Computed values

Q: What does PBE+SOC give for a S-for-Sb substitution (site 1 of 2) in In3PSb2 in P3m1, no. 156 (1 in every 8 substituted)?
A: The substitution energy is -0.39 eV.

Task: estimate the PBEsol result for a Zn-for-Pt substitution (5-fold site) in MoPt2Si3 in Pmc21, no. 26 (1 in every 8 substituted) (remark: doubtful: it includes the strain energy of another functional's geometry).
Answer: substitution energy 2.03 eV